First-principles data

| crystal | space group | functional | formation energy [eV per atom] |
|---|---|---|---|
| orthorhombic Sn2InPd2RhY3 | Amm2 | r2SCAN | -0.96 |
| monoclinic lithium calcium hafnium selenide (Li2CaHfSe4) | P2/m | r2SCAN | -1.68 |
| LaRh2As2 | P4/nmm | r2SCAN | -1.07 |
| monoclinic C13H13ClN2O2 | P21 | r2SCAN+rVV10 | -0.22 |
| hexagonal niobium vanadium boride (NbV2B6) | P6/mmm | r2SCAN | -0.74 |
| tetragonal Zn-Ga-Sn compound Zn2Ga2Sn | I4/mmm | r2SCAN | 0.11 |
| triclinic lead titanium oxide (Pb5Ti5O14) | P1 | r2SCAN+U | -2.43 |
| monoclinic PtSr2GeN | P21/m | r2SCAN | -0.81 |
| YPd2Ag | P4/mmm | r2SCAN | -0.68 |
| tetragonal Mg-Pt-Ga compound MgPt6Ga | P4/mmm | r2SCAN | -0.54 |
| C4H5N9Zn | P21/c | r2SCAN+rVV10 | 0.05 |
| orthorhombic strontium iridium boride (SrIr2B2) | Fddd | r2SCAN | -0.73 |
| monoclinic CuY4Te2Se | P2/m | r2SCAN+rVV10 | -1.36 |
| tetragonal Ti-Ru-Ir compound Ti5Ru4Ir | P4/mmm | r2SCAN | -0.85 |
| Ca8Ag2Sn | C2/m | r2SCAN | -0.25 |
| Y3Mg3CuAuAl | P-6 | r2SCAN | -0.44 |
| Sr3In6Sn5 | Pmmn | r2SCAN | -0.35 |
| monoclinic KCsSb2O4 | C2 | r2SCAN | -1.62 |
| rhombohedral Ca-Ag-Al compound Ca3Ag7Al2 | R-3m | r2SCAN | -0.25 |
| KCdGeBr5 | C2/c | r2SCAN+rVV10 | -1.05 |
| hexagonal Y-Ru-In compound YRuIn | P-62m | r2SCAN | -0.40 |
| monoclinic cesium lanthanum plutonium selenide (Cs3La2PuSe6) | C2/m | r2SCAN+rVV10 | -2.00 |
| tetragonal Y-Ir compound Y5Ir3 | P4/ncc | r2SCAN | -0.83 |
| rhombohedral Sb2TeI | R-3m | r2SCAN+rVV10 | -0.17 |
| rhombohedral La-Rh-Cu-Zn compound LaRhCuZn | R3m | r2SCAN | -0.47 |
| tetragonal thulium iron silicide (TmFe2Si2) | I4/mmm | r2SCAN | -0.59 |
| cubic rubidium lithium silver fluoride (Rb2LiAgF6) | Fm-3m | r2SCAN | -2.38 |
| tetragonal Cu2AsO4 | I41/amd | r2SCAN+U | -1.04 |
| hexagonal rubidium yttrium indium sulfide (RbY2InS4) | P-6m2 | r2SCAN+rVV10 | -1.90 |
| rhombohedral HfScPTe | R3m | r2SCAN | -1.33 |
| orthorhombic calcium silver germanide (CaAgGe) | Pnma | r2SCAN | -0.53 |
| monoclinic Ba-Mg-Au compound Ba3MgAu | C2/m | r2SCAN | -0.31 |